Calculated properties

r²SCAN+rVV10 predicts that wurtzite ZnO with La on 4.17% of the cation sites and compensating vacancies on 2.08% of the cation sites (stress-free, one quasi-random Zn45La2O48 cell) (remark: not checked against measurements) has an a lattice parameter of 3.236 Å and a lattice parameter c of 5.235 Å.

r²SCAN+rVV10 gives HBr adsorbed on bare β-Mo2N(001) (coverage 0.69 per nm², intact) (remark: this method missed its lab check; the surface is metastable, as it has a lower form; at best metastable, as a reacted form is lower in r2SCAN+rVV10) an energy of adsorption, negative when adsorption is favorable of -0.57 eV.

r²SCAN ΔSCF on r²SCAN+rVV10 geometries predicts that a surface Ru atom (bonded to 9 Ru, and to Cl of the adsorbate; level with the adsorbate-free surface's top heavy atom; one of 4 alike) beside intact adsorbed NbCl5 on bare Ru(0001) (coverage 0.99 per nm²) (remark: its lab check passed, but had no case like this) has an EB(Ru 3d5/2) (EF = 0, calibrated to one experimental line) of 279.65 eV, a Ru 3d5/2 binding energy shift relative to the substrate peak of -0.35 eV, an initial-state Ru 3d5/2 chemical shift referenced to the substrate signal of -0.30 eV and a Ru 3d5/2 core-level shift from the substrate line (final-state part only) of -0.05 eV.

RPBE//r²SCAN+rVV10 gives the reaction HBr(g) → HBr(surface, split or whole) on initially bare anatase TiO2(101), after adsorbing 7.8 HBr per nm² (1.16 nm² cell) (remark: not checked against measurements; a rebuilt layer, which a real surface needn't reach) a mean energy of reaction for building up this coverage from zero of -0.27 eV and a mean reaction energy between 5.2 nm⁻² and this coverage of 0.19 eV.

optB88-vdW//rev-vdW-DF2 predicts that the reaction Ir(acac)3* + H* → Ir(acac)2* + Hacac* on Ir(211) (Hacac: acetylacetone (enol), acac: acetylacetonate) (remark: this method puts whole depositions too far uphill) has a surface reaction energy ΔE, each adsorbate in its own cell of -2.45 eV.

DFT-r2SCAN gives an interstitial O2 molecule in amorphous In-Ga-Zn oxide (In:Ga:Zn = 1:1:4) (charge -2, as a peroxide ion, with O bonded to Zn at 2.06 Å, In at 2.21 Å, Zn at 2.29 Å, and O bonded to Zn at 1.96 Å) (remark: a learned potential made the glass; in a larger cell the conduction band may take its electrons) a distance between the two bonded oxygen atoms of 1.493 Å, a highest local vibrational mode frequency of the defect (harmonic, frozen host) of 834 cm^-1 and a ⟨q_Bader⟩ of those O atoms of -0.71 e.

DFT-r2SCAN gives interstitial H near the interface of amorphous HfO2 on amorphous InGaZn4O7 (0.5 Å into the amorphous InGaZn4O7 from interface 2, bonded to 1 O at charge +1, bonded to 2 Zn at charge -1) (remark: one site in one model; shallow levels aren't counted) a stable defect charge from VBM to CBM of amorphous InGaZn4O7 of 1 e.

PBEsol + Landauer transport gives the fcc Cu(111) / 3 atomic planes of Ta-terminated WC-type TaN(0001) / fcc Cu(111) junction (listed from the bottom up, matched at 4:3:4 surface cells, strained by up to 0.4%, each crystal's close-packed rows turned from the last one's by 30° then 30°, the two leads twinned) (remark: the same calculation in r2SCAN missed its lab check on sharp joins of pure metals; an idealized interface) an area-normalized resistance of 1.69 fΩ m², a ⟨R⟩, average electron reflection probability of 65.4 % and a Landauer–Büttiker conductance per unit area of 0.3870 ×10¹⁵ S/m².

DD-RSH-CAM predicts that a boron interstitial in GaAl7N8 in Cm (an ordered alloy) has a nearest-neighbour distance dNN of B (neighbour: N), charge +3 of 1.47 Å, a nearest-neighbour distance dNN of B (neighbour: N), charge +2 of 1.57 Å, a nearest-neighbour distance dNN of B (neighbour: N), charge +1 of 1.66 Å, a nearest-neighbour distance dNN of B (neighbour: N), charge 0 of 1.33 Å, a nearest-neighbour distance dNN of B (neighbour: N), charge -1 of 1.39 Å and a nearest-neighbour distance dNN of B (neighbour: N), charge -2 of 1.45 Å.

rev-vdW-DF2 predicts that the reaction N(CH3)2* → CH3NCH2* + H* on Al/Co-terminated CoAl(110) has a dTS(C-H), breaking bond of 1.48 Å, an absolute value of the transition-state imaginary frequency, frozen slab of 756 cm^-1, a q_ads(TS), net Bader charge of -0.83 e and a zero-point vibrational energy correction to the forward reaction barrier of -0.13 eV.

DFT-HSE06 gives wurtzite GaN with Si on 18.8% of the cation sites and compensating vacancies on 6.25% of the cation sites (stress-free, one quasi-random Ga36Si9N48 cell) (remark: not checked against measurements) an a lattice parameter of 3.135 Å and a lattice parameter c of 5.106 Å.

transition-state theory on rev-vdW-DF2//r²SCAN+rVV10 gives the reaction [Cl]* + Ru(EtCp)2 → EtCp* + [Cl]Ru(EtCp) (Ru(EtCp)2 = bis(ethylcyclopentadienyl)ruthenium) at a full inhibitor layer of chlorotrimethylsilane (bound by SiMe3Cl → SiC3H9* + Cl*; 2.2 per nm²), less one molecule per cell, on pristine TiN(100) (1.78 nm² cell, gas at 10 Pa) (remark: not checked against measurements; no saddle was found; the products lie above the transition state; with estimated vibrations) a log10 of the reaction probability at 250 °C of -21.3.

HSE06 on r²SCAN+rVV10 geometries predicts that antipolar orthorhombic (Pbca) ZrO2 doped with 6.25 cat.% Sc, charge-compensated by oxygen vacancies on 1.56% of the O sites (clamped to the polar phase's (001) plane at +3% biaxial strain, in its own lowest orientation, one quasi-random Zr30Sc2O63 cell) (remark: not checked against measurements) has a shift of the highest occupied level from its position in the polar Pca2_1 film, using anion alignment of -0.04 eV and a conduction-band-minimum shift from the polar Pca21 film's value, anion-aligned of 0.01 eV.

r²SCAN+rVV10 predicts that polar orthorhombic (Pca21) Hf0.5Zr0.5O2 with Y on 6.25% of the cation sites and compensating vacancies on 1.56% of the O sites ((111) film at +3% biaxial strain, one quasi-random Hf15Zr15Y2O63 cell) (remark: not checked against measurements) has a calculated energy gap (counting any defect levels) of 3.87 eV.

r²SCAN with semicore states gives an O atom (bonded to 1 Ga and 3 Zn at 1.89 to 2.06 Å) in amorphous oxide of Ga and Zn in the atomic ratio 1:2 (defect-free, quenched sample 1) (remark: such values missed their lab check; a learned potential made the glass) a ¹⁷O QCC (C_Q) of -2.44 MHz.

ωB97X-D3(BJ) gives TS(WCl5 + SiH4 → W(SiH3)Cl4 + HCl, gas-phase silylation) (doublet path) a breaking W–Cl bond length of 2.68 Å, an order of the breaking tungsten-chlorine bond from Mayer analysis of 0.48, a breaking H–Si bond length of 1.89 Å, an order of the breaking hydrogen-silicon bond from Mayer analysis of 0.21, a W···Si separation in the nascent bond of 2.66 Å and a MBO of the forming W–Si bond of 0.75.

HSE06+rVV10 on r²SCAN+rVV10 geometries gives one K atom on free-standing pristine monolayer 1T-HfSe2 (remark: not checked against measurements; may not be converged) an Eb for penetration through the sheet, from the landing site of 6.40 eV.

B2GP-PLYP-D3(BJ)//ωB97X-D3(BJ) predicts that the gas-phase dissociative electron attachment e⁻ + WPhCl5 → WPhCl4 + Cl⁻ (remark: not checked against measurements) has a thermodynamic threshold energy at 0 K of -1.49 eV.

DFT (LDA) predicts that the antipolar Pbca phase of ZrO2 with 3.12% of the cations replaced by Gd, another 3.12% by Ga and 1.56% of the O atoms removed for charge compensation (stress-free, one quasi-random Zr30GdGaO63 cell) (remark: not checked against measurements) has a min(apc, bpc, cpc) of 4.996 Å, a middle pseudocubic lattice parameter of 5.044 Å and a pseudocubic long-axis length of 5.206 Å.

RPBE at r²SCAN's lattice gives a pair made of a silicon vacancy and a carbon-on-silicon substitution in beta-Si3N4 (charge -4, C1 symmetry) (remark: the structure may be metastable in r2SCAN; further local modes may be missing) a defect bond length d_C-N (shortest) of 1.254 Å.

r²SCAN+rVV10 gives Bi adatom on a freestanding 2H-WS2 monolayer (remark: such values missed their lab check) a (+/0) charge transition level above the VBM of 0.44 eV, a (+/0) charge transition level below the CBM of 1.54 eV and a vacuum-referenced (+1/0) charge transition level of -5.52 eV.

B2GP-PLYP-D3(BJ)//ωB97X-D3(BJ) predicts that gaseous InMe(hfac) (name: (hexafluoroacetylacetonato)(methyl)indium) (remark: not checked against measurements) has a vertical ionization potential of 7.85 eV, an adiabatic ionization potential of 6.67 eV, an electron affinity (vertical) of 1.69 eV, an adiabatic EA of 2.35 eV and an E(neutral) − E(anion) at the anion's equilibrium geometry of 2.88 eV.

DFT-r2SCAN predicts that NiAl(1 1 1) surface in Pm-3m (16.5 Å slab, relaxed in the 1×1 cell, cut between atomic planes 0.83 Å apart, with Ni outermost on one side and Al on the other, on the side cut with Ni outermost, for the Al atom 2.26 Å below the outermost atom) has an atomic displacement along the outward surface normal from the bulk-truncated position of -0.04 Å, a lateral atomic relaxation from the bulk-truncated position of 0.00 Å, a Bader effective charge Q of 1.90 e and a minimum Al-Ni distance of 2.262 Å.

transition-state theory on optB88-vdW//r²SCAN+rVV10 predicts that the reaction HfCl4 → HfCl3* + Cl* at a full inhibitor layer of ethanethiol (bound by EtSH → C2H5S* + ½ H2; 6.1 per nm²), less one molecule per cell, on clean (110) facet of W (1.48 nm² cell, gas at 10 Pa) (remark: not checked against measurements; from a constrained structure, not a true saddle; the top may be a constrained point on the way into the layer; with estimated vibrations) has an activation energy of the reaction from the adsorbed state, from the local Arrhenius slope at 250 °C of 0.30 eV, a log10 of the first-order rate constant for reaction of the adsorbed species, in s⁻¹, at 250 °C of 9.3, a log10 of the back-reaction rate constant in s⁻¹ at 250 °C of 4.0 and a log10 of the site-normalised forward rate (s⁻¹) at 250 °C, reverse step neglected of 0.5.